Ga2AlBAs4 (space group Pm), -1.5% uniaxial strain along [100] / DFT-PBE / directionally averaged hole effective mass (harmonic mean): 0.130 mₑ / elastic strain energy: 1.485 meV per atom / stress along the uniaxial loading direction (positive for tension): -1.450 GPa
In2AlP2As (space group P3m1, No. 156) / WC / directionally averaged hole effective mass (harmonic mean): 0.132 mₑ
HfTiS4 (space group P21/m) / DFT-r2SCAN (remark: doubtful) / directionally averaged hole effective mass (harmonic mean): 0.659 mₑ
MgZnSe2 (space group P3m1, No. 156) / DFT (LDA) / directionally averaged hole effective mass (harmonic mean): 0.393 mₑ
Mg2TiSiO6 (space group R3) / PBE+U (remark: doubtful) / directionally averaged hole effective mass (harmonic mean): 1.711 mₑ
MgCdSn2O6 (space group R3), at 8 GPa / MS2 / directionally averaged hole effective mass (harmonic mean): 2.159 mₑ
trigonal Te (space group P3221) / DFT-r2SCAN / directionally averaged hole effective mass (harmonic mean): 0.236 mₑ [observed: hole mass 0.19 m_e]
GeSiC2 (space group P-6m2, No. 187), +0.5% [0001] uniaxial strain / PBE+D3(BJ) / directionally averaged hole effective mass (harmonic mean): 0.524 mₑ
LiGaSe2 (space group Ima2, No. 46) / PBEsol+D3(BJ) (remark: doubtful: the gap is so narrow that the bands may be inverted) / directionally averaged hole effective mass (harmonic mean): 0.433 mₑ
K2CdF2Cl2 (space group I4/mmm) / vdW-DF2 / directionally averaged hole effective mass (harmonic mean): 0.979 mₑ
Cs2PtC2 (space group P-3m1, No. 164), ε_biax = -1.5% in the (10-10) plane / GLLB-SC (remark: doubtful) / directionally averaged hole effective mass (harmonic mean): 0.509 mₑ
W3MoTe8 (space group Pmm2) / rev-vdW-DF2 (remark: doubtful) / directionally averaged hole effective mass (harmonic mean): 0.542 mₑ
SnSSe (space group C2/m, No. 12) / PBEsol+D3(BJ) / directionally averaged hole effective mass (harmonic mean): 0.730 mₑ
GeSi3 (space group Pmm2, No. 25) / DFT-r2SCAN / directionally averaged hole effective mass (harmonic mean): 0.191 mₑ
Ce2TiO6 (space group P-3m1) / DFT-PBEsol (remark: doubtful) / directionally averaged hole effective mass (harmonic mean): 1.007 mₑ
HfGeO4 (space group Pnc2, No. 30) / DFT-PBE / directionally averaged hole effective mass (harmonic mean): 1.654 mₑ
GeSc2TiO6 (space group R3, No. 146), ε_biax = +1% in the (0001) plane / DFT-PBEsol (remark: doubtful) / directionally averaged hole effective mass (harmonic mean): 5.879 mₑ
MgAl2HfO6 (space group P4/mmm, No. 123) / DFT-r2SCAN (remark: doubtful) / directionally averaged hole effective mass (harmonic mean): 0.921 mₑ
HfSiC2 (space group P3m1, No. 156) / DFT-PBE (remark: doubtful) / directionally averaged hole effective mass (harmonic mean): 0.850 mₑ
MgIr2O4 (space group Fd-3m), +2% biaxial strain in the (001) plane / mBJ (remark: doubtful) / directionally averaged hole effective mass (harmonic mean): 5.284 mₑ
M'-LuTaO4 (space group P2/c), +2% uniaxial strain along [010], other dimensions held / DFT-PBE / directionally averaged hole effective mass (harmonic mean): 2.572 mₑ
SnSi2O6 (space group C2, No. 5), ε_biax = -0.8% in the (001) plane / DFT-PBEsol (remark: doubtful) / directionally averaged hole effective mass (harmonic mean): 3.175 mₑ
WMoS4 (space group Pm, No. 6), +1% biaxial (001) strain at constant perpendicular cell length / GFN1-xTB (tight binding) / directionally averaged hole effective mass (harmonic mean): 0.748 mₑ / elastic strain energy: 2.310 meV per atom / average in-plane stress (tensile positive): 2.105 GPa
TiSn3S3Se5 (space group P3m1, No. 156) / DFT-r2SCAN / directionally averaged hole effective mass (harmonic mean): 0.908 mₑ
In2AlGaO6 (space group R3, No. 146) / DFT-PBE / directionally averaged hole effective mass (harmonic mean): 1.756 mₑ / GH: 79.18 GPa / polycrystalline Young's modulus (Hill): 204.3 GPa / second-order elastic constant C11: 320.2 GPa / second-order elastic constant C12: 142.1 GPa
ScInGa2O6 (space group P-3m1, No. 164) / DFT-PBEsol / directionally averaged hole effective mass (harmonic mean): 2.181 mₑ / GH: 80.88 GPa / polycrystalline Young's modulus (Hill): 212.6 GPa / second-order elastic constant C11: 290.7 GPa / second-order elastic constant C12: 152.7 GPa
La2BiAlO6 (space group P-6m2) / DFT-r2SCAN / directionally averaged hole effective mass (harmonic mean): 1.057 mₑ
RbKCd2F6 (space group Fm-3m, No. 225) / PW91 (remark: doubtful) / directionally averaged hole effective mass (harmonic mean): 0.921 mₑ
Ge2PBr, 2D sheet / DFT (LDA) (remark: doubtful) / directionally averaged hole effective mass (harmonic mean): 0.497 mₑ
YSc2InN4 (space group R3m, No. 160), ε_biax = -1.2% in the (0001) plane / DFT-r2SCAN / directionally averaged hole effective mass (harmonic mean): 0.422 mₑ
W2Mo2S5Se3, sheet, +3.6% uniaxial strain in its plane, at right angles to a shortest lattice vector / DFT (LDA) / directionally averaged hole effective mass (harmonic mean): 2.385 mₑ
HfZrGeSiO8 (space group I-4, No. 82), ε_biax = +1.6% in the (001) plane / DFT-PBE (remark: doubtful) / directionally averaged hole effective mass (harmonic mean): 1.571 mₑ